MACE-MPA-0 (machine-learned potential) run on tetragonal MnIr₂Zn (P4/mmm) (remark: not the ground state) finished: formation energy = -0.18 eV per atom